{"compound": "the aqueous cleavage of the Si-Si bond of SiH2(SiH3)-SiH3 (a cluster model of silicon) by OH⁻", "system": "2 further explicit waters, etchant at 1 mol/L, associative path", "method": "B3LYP-D4/C-PCM", "remark": "this method missed its lab check", "free energy rise between the two structures that determine the ωB97M-V barrier (25 °C) [kJ mol⁻¹]": 60.6}
{"compound": "the aqueous cleavage of the Si-O bond of Si(OH)3-OH by water (helped by H2SO4)", "system": "3 further explicit waters, etchant at 1 mol/L, its parts already together, associative path", "method": "B3LYP-D4/C-PCM", "remark": "this method missed its lab check", "free energy rise between the two structures that determine the ωB97M-V barrier (25 °C) [kJ mol⁻¹]": 60.9}
{"compound": "aqueous etch step in which water breaks the Ge-H bond of SiGe (modeled as the cluster Ge(GeH3)(SiH3)2-H)", "system": "extra explicit H2O: 3, medium: pure water, mechanism: direct with no adduct", "method": "B3LYP-D4/C-PCM", "remark": "this method missed its lab check; ωB97M-V's barriers for Ge and SiGe are far above those from measured etch rates", "free energy rise between the two structures that determine the ωB97M-V barrier (25 °C) [kJ mol⁻¹]": 195.5}
{"compound": "aqueous-phase rupture of the Si-H bond of Si(OSiH3)(SiH3)2-H (Si native oxide cluster) by OH⁻ accompanied by N(CH3)4⁺", "system": "microsolvated by 3 additional H2O, c(preassociated etchant) = 1 mol/L, associative path", "method": "B3LYP-D4/C-PCM", "remark": "this method missed its lab check; rough, as its top isn't a saddle", "free energy rise between the two structures that determine the ωB97M-V barrier (25 °C) [kJ mol⁻¹]": 35.0}
{"compound": "combined attack of H3PO4(aq) and H3O⁺(aq) that cleaves the Si–N bond in silicon nitride modeled as the cluster Si(NH2)2(OH)-N(SiH3)2", "system": "microsolvated by 3 additional H2O, c(preassociated etchant) = 1 mol/L, associative path", "method": "B3LYP-D4/C-PCM", "remark": "this method missed its lab check; probably overstates the barrier, as another protonated group would leave first; ωB97M-V's Si-N barriers are far below those from measured etch rates", "free energy rise between the two structures that determine the ωB97M-V barrier (25 °C) [kJ mol⁻¹]": 63.6}
{"compound": "the aqueous oxidation of the Si-H bond of SiH2(SiH3)-H (a cluster model of silicon) by peracetic acid with HF", "system": "3 further explicit waters, etchant at 1 mol/L, its parts already together, one-step oxidation", "method": "B3LYP-D4/C-PCM", "remark": "this method missed its lab check", "free energy rise between the two structures that determine the ωB97M-V barrier (25 °C) [kJ mol⁻¹]": 130.6}
{"compound": "H3O⁺-assisted hydrolysis of InCl2(H2O)–OIn(OH)2(H2O) (a cluster mimicking In2O3) at the In–O bond in water", "system": "hydrolytic pathway, 1 M etchant, 3 added explicit waters", "method": "B3LYP-D4/C-PCM", "remark": "this method missed its lab check; the metal has fewer neighbors than in many solids, so may react far more easily than its film; the metal may hold too few waters; ωB97M-V's barriers on metals are below measured ones; forms with a further bridge, which can be much lower, were left out", "free energy rise between the two structures that determine the ωB97M-V barrier (25 °C) [kJ mol⁻¹]": 33.9}
{"compound": "peroxyacetic acid/HF oxidation of the Ge-Ge bond in Ge(OH)3-GeH3, a cluster model of germanium, in water", "system": "microsolvated by 3 additional waters, 1 M etchant with its components preassociated, oxidation via a stepwise route", "method": "B3LYP-D4/C-PCM", "remark": "this method missed its lab check; ωB97M-V's barriers for Ge and SiGe are far above those from measured etch rates", "free energy rise between the two structures that determine the ωB97M-V barrier (25 °C) [kJ mol⁻¹]": 75.9}
{"compound": "Si–Cl bond cleavage by F⁻ in Si(SiH3)3–Cl (a cluster model of halogen-etched silicon) in aqueous solution", "system": "explicit solvation by 6 further H2O, 1 mol dm⁻³ etchant, by an associative mechanism", "method": "B3LYP-D4/C-PCM", "remark": "this method missed its lab check; rough, as its top isn't a saddle", "free energy rise between the two structures that determine the ωB97M-V barrier (25 °C) [kJ mol⁻¹]": 33.6}
{"compound": "aqueous-phase Zr–N bond scission by F⁻ in the model cluster Zr(OH)3-NH2 for the oxidised surface of zirconium nitride", "system": "3 additional explicit water molecules, 1 M etchant, pathway in which the metal first binds the incoming group", "method": "B3LYP-D4/C-PCM", "remark": "this method missed its lab check; the metal has fewer neighbors than in many solids, so may react far more easily than its film; the metal may hold too few waters; ωB97M-V's barriers on metals are below measured ones", "free energy rise between the two structures that determine the ωB97M-V barrier (25 °C) [kJ mol⁻¹]": 43.2}
{"compound": "the aqueous cleavage of the B-N bond of B(NH2)2-NHB(NH2)2 (a cluster model of boron nitride) by water (helped by H3PO4)", "system": "3 further explicit waters, etchant at 1 mol/L, associative path", "method": "B3LYP-D4/C-PCM", "remark": "this method missed its lab check; probably overstates the barrier, as another protonated group would leave first", "free energy rise between the two structures that determine the ωB97M-V barrier (25 °C) [kJ mol⁻¹]": 67.6}
{"compound": "SiH(SiH3)(OH)-H + HF (Si-H cleavage in water, Si cluster model)", "system": "explicit solvation by 3 further H2O, 1 mol dm⁻³ etchant, by an associative mechanism", "method": "B3LYP-D4/C-PCM", "remark": "this method missed its lab check", "free energy rise between the two structures that determine the ωB97M-V barrier (25 °C) [kJ mol⁻¹]": 73.7}
{"compound": "the aqueous cleavage of the Si-O bond of Si(OH)2-O in the ring Si(OH)2O(SiH2O)2 (a cluster model of strained SiO2) by OH⁻ with N(CH3)4⁺", "system": "3 further explicit waters, etchant at 1 mol/L, its parts already together, associative path", "method": "B3LYP-D4/C-PCM", "remark": "this method missed its lab check", "free energy rise between the two structures that determine the ωB97M-V barrier (25 °C) [kJ mol⁻¹]": 71.7}
{"compound": "aqueous oxidation of the Si-Si bond of SiH(OSiH3)(SiH3)-SiH3 (a cluster model of silicon's native oxide) by H2O2 with F⁻", "system": "microsolvated by 3 additional waters, 1 M etchant with its components preassociated, oxidation via a stepwise route", "method": "B3LYP-D4/C-PCM", "remark": "this method missed its lab check", "free energy rise between the two structures that determine the ωB97M-V barrier (25 °C) [kJ mol⁻¹]": 79.2}
{"compound": "Ge–Si bond cleavage in GeH(SiH3)(OH)-SiH3 (SiGe cluster model) by HF2⁻ and NH4⁺ in aqueous solution", "system": "1 M pre-complexed etchant, +3 explicit H2O, direct reaction, no adduct formed", "method": "B3LYP-D4/C-PCM", "remark": "this method missed its lab check; ωB97M-V's barriers for Ge and SiGe are far above those from measured etch rates", "free energy rise between the two structures that determine the ωB97M-V barrier (25 °C) [kJ mol⁻¹]": 152.3}
{"compound": "the aqueous cleavage of the Si-N bond of Si(OSi(OH)3)(OH)2-NHSiH3 (a cluster model of nitride with silica on it) by H2PO4⁻", "system": "3 further explicit waters, etchant at 1 mol/L, associative path", "method": "B3LYP-D4/C-PCM", "remark": "this method missed its lab check; ωB97M-V's Si-N barriers are far below those from measured etch rates", "free energy rise between the two structures that determine the ωB97M-V barrier (25 °C) [kJ mol⁻¹]": 44.5}
{"compound": "the aqueous oxidation of the Si-Si bond of Si(OH)2-Si on an edge of a ten-atom cage cut from silicon and capped with H, as on a (100) face (a cluster model of silicon) by H2O2 with NH3", "system": "3 further explicit waters, etchant at 1 mol/L, its parts already together, multistep oxidation", "method": "B3LYP-D4/C-PCM", "remark": "this method missed its lab check", "free energy rise between the two structures that determine the ωB97M-V barrier (25 °C) [kJ mol⁻¹]": 55.2}
{"compound": "H3O⁺-assisted hydrolysis of Ge(OH)3–OGe(OH)3 (a cluster mimicking GeO2) at the Ge–O bond in water", "system": "1 extra explicit H2O, etchant concentration 1 mol/L, stepwise via adduct", "method": "B3LYP-D4/C-PCM", "remark": "this method missed its lab check; with so few waters the barrier may be far off", "free energy rise between the two structures that determine the ωB97M-V barrier (25 °C) [kJ mol⁻¹]": 50.0}
{"compound": "the aqueous oxidation of the Ge-H bond of GeH(SiH3)2-H (a cluster model of SiGe) by ClO⁻", "system": "3 further explicit waters, etchant at 1 mol/L, one-step oxidation", "method": "B3LYP-D4/C-PCM", "remark": "this method missed its lab check; B3LYP-D4 and ωB97M-V disagree, so the saddle may be misplaced; only the oxidant's O transfer was searched, and its Cl transfer may be much faster; ωB97M-V's barriers for Ge and SiGe are far above those from measured etch rates", "free energy rise between the two structures that determine the ωB97M-V barrier (25 °C) [kJ mol⁻¹]": 91.6}
{"compound": "neutral Si–N hydrolysis of Si(NH2)2(OH)-NHSiH3 (Si3N4 cluster model) in water", "system": "2 additional explicit water molecules, pure water, associative mechanism", "method": "B3LYP-D4/C-PCM", "remark": "this method missed its lab check; ωB97M-V's Si-N barriers are far below those from measured etch rates", "free energy rise between the two structures that determine the ωB97M-V barrier (25 °C) [kJ mol⁻¹]": 68.1}
{"compound": "the aqueous cleavage of the Ge-O bond of Ge(OH)F2-OSiH3 (a cluster model of SiGe's oxide) by HCl", "system": "3 further explicit waters, etchant at 1 mol/L, its parts already together, associative path", "method": "B3LYP-D4/C-PCM", "remark": "this method missed its lab check; another path, with a much lower barrier, may be taken instead", "free energy rise between the two structures that determine the ωB97M-V barrier (25 °C) [kJ mol⁻¹]": 34.6}
{"compound": "the aqueous cleavage of the Si-H bond of SiH(SiH3)(OH)-H (a cluster model of silicon) by OH⁻", "system": "3 further explicit waters, etchant at 1 mol/L, associative path", "method": "B3LYP-D4/C-PCM", "remark": "this method missed its lab check", "free energy rise between the two structures that determine the ωB97M-V barrier (25 °C) [kJ mol⁻¹]": 75.0}
{"compound": "aqueous cleavage of the Si-Si bond of SiH(OSiH3)(SiH3)-SiH3 (a cluster model of silicon's native oxide) by water (helped by H3PO4)", "system": "explicit solvation by 3 further H2O, 1 mol dm⁻³ etchant, by an associative mechanism", "method": "B3LYP-D4/C-PCM", "remark": "this method missed its lab check", "free energy rise between the two structures that determine the ωB97M-V barrier (25 °C) [kJ mol⁻¹]": 136.6}
{"compound": "aqueous-phase hydrolysis of the Si-Ge linkage by water in the SiH2(GeH3)-GeH3 cluster representing SiGe", "system": "1 additional explicit water molecule(s), neat water, direct mechanism without adduct", "method": "B3LYP-D4/C-PCM", "remark": "this method missed its lab check; ωB97M-V's barriers for Ge and SiGe are far above those from measured etch rates", "free energy rise between the two structures that determine the ωB97M-V barrier (25 °C) [kJ mol⁻¹]": 153.5}
{"compound": "the aqueous cleavage of the Si-H bond of Si(OSiH3)2(SiH3)-H (a cluster model of silicon's native oxide) by OH⁻ with N(CH3)4⁺", "system": "3 further explicit waters, etchant at 1 mol/L, its parts already together, associative path", "method": "B3LYP-D4/C-PCM", "remark": "this method missed its lab check", "free energy rise between the two structures that determine the ωB97M-V barrier (25 °C) [kJ mol⁻¹]": 36.5}
{"compound": "Si-Si bond cleavage in Si(OH)3-SiH(SiH3)2 (a cluster model of silicon) by HF2⁻ in aqueous solution", "system": "explicit solvation by 3 further H2O, 1 mol dm⁻³ etchant, by an associative mechanism", "method": "B3LYP-D4/C-PCM", "remark": "this method missed its lab check", "free energy rise between the two structures that determine the ωB97M-V barrier (25 °C) [kJ mol⁻¹]": 53.4}
{"compound": "aqueous cleavage of the Si-O bond of Si(OSiH3)2(O⁻)-OSiH3 (a cluster model of SiO2 in an alkali) by OH⁻", "system": "explicit solvation by 3 further H2O, 1 mol dm⁻³ etchant, by an associative mechanism", "method": "B3LYP-D4/C-PCM", "remark": "this method missed its lab check; continuum solvation is poor at so high a charge", "free energy rise between the two structures that determine the ωB97M-V barrier (25 °C) [kJ mol⁻¹]": 85.6}
{"compound": "aqueous etching of the Si-Si bond of an edge SiHF-Si on a ten-atom silicon cage capped with H (a cluster model of a (100) silicon face) by neutral HF with H3O⁺", "system": "microsolvated by 3 additional H2O, c(preassociated etchant) = 1 mol/L, associative path", "method": "B3LYP-D4/C-PCM", "remark": "this method missed its lab check; B3LYP-D4 and ωB97M-V disagree, so the saddle may be misplaced", "free energy rise between the two structures that determine the ωB97M-V barrier (25 °C) [kJ mol⁻¹]": 130.8}
{"compound": "aqueous cleavage of the Al-O bond of [Al(OH)3-OSi(OH)3]⁻ (a cluster model of a silicate of Al) by water", "system": "model with 3 extra explicit waters, bond hydrolysis in pure water", "method": "B3LYP-D4/C-PCM", "remark": "this method missed its lab check; the metal has fewer neighbors than in many solids, so may react far more easily than its film; the metal may hold too few waters; ωB97M-V's barriers on metals are below measured ones; forms with a further bridge, which can be much lower, were left out", "free energy rise between the two structures that determine the ωB97M-V barrier (25 °C) [kJ mol⁻¹]": 67.2}
{"compound": "Si–O bond cleavage in Si(OH)2F-OSi(OH)3 (a cluster model of SiO2) by HF in aqueous solution", "system": "1 extra explicit H2O, etchant concentration 1 mol/L, stepwise via adduct", "method": "B3LYP-D4/C-PCM", "remark": "this method missed its lab check", "free energy rise between the two structures that determine the ωB97M-V barrier (25 °C) [kJ mol⁻¹]": 65.1}
{"compound": "the aqueous cleavage of the Si-O bond of Si(OH)3-OAl(OH)2(H2O) (a cluster model of a silicate of Al) by water", "system": "3 further explicit waters, in pure water, associative path", "method": "B3LYP-D4/C-PCM", "remark": "this method missed its lab check; the metal has fewer neighbors than in many solids, so may react far more easily than its film; the metal may hold too few waters; forms with a further bridge, which can be much lower, were left out", "free energy rise between the two structures that determine the ωB97M-V barrier (25 °C) [kJ mol⁻¹]": 86.5}